Q: What does harmonic transition-state theory on r2SCAN+rVV10//rev-vdW-DF2 give for the surface reaction N2O_ads → NO_ads + N_ads on Ru(0001) with 5.9 × 10¹⁴ cm⁻² of preadsorbed Cl (1.02 nm² cell) (remark: the same calculation in rev-vdW-DF2 missed its lab check on clean surfaces' barriers)?
A: The decadic logarithm of the forward rate coefficient in s⁻¹ at 200 °C is 10.2, the decadic logarithm of the forward rate coefficient in s⁻¹ at 300 °C is 10.5, the decadic logarithm of the forward rate coefficient in s⁻¹ at 400 °C is 10.7, the lg(k_rev/s⁻¹) at 300 °C, site-normalised, unit coverages is -6.4 and the log10(sr) at 300 °C, with sr the reactive sticking coefficient without blocking by the layer is 0.0.